DFT results

formula & space group & case & measured & theory & result \\
\hline
Mo3WS8 & Imm2 & - & - & DFT (LDA) & calculated smallest direct gap 1.515 eV \\
K$_{4}$ZnP$_{2}$ & C222$_{1}$ & +3% biaxial strain in the (001) plane & - & DFT (LDA) & energy relative to the unstrained cell 7.232 meV/atom; mean in-plane stress, positive in tension 1.275 GPa \\
AgI & F-43m & +3% biaxial strain in the (001) plane, other dimensions held & - & DFT-PBE & energy relative to the unstrained cell 10.21 meV/atom; mean in-plane stress, positive in tension 1.399 GPa \\
3C-SiC & F-43m & at 5 GPa & SiC (cubic, F-43m) at ambient pressure: smallest direct gap 6.0 eV (300 K) & PBE0@PBE & calculated smallest direct gap 6.429 eV \\
rocksalt InN & Fm-3m & - & InN (P63mc): formation enthalpy -4.2 kcal/mol, or -0.0911 eV/atom (298 K) & DFT-PBEsol & formation energy 0.14 eV per atom \\
NiCuIn3 & P3m1 & - & - & DFT-PBEsol & volume 18.0 Å³ per atom \\
A15 V3Si & Pm-3n & +1% biaxial strain in the (111) plane & - & revTPSS & density of states within about 0.2 eV of the Fermi level 1.478 states/eV per atom \\
t-Te & - & +0.75% biaxial strain in the (11-20) plane & - & DFT (LDA) & lowest optical phonon at the zone centre (negative if imaginary) 77.99 cm⁻¹ \\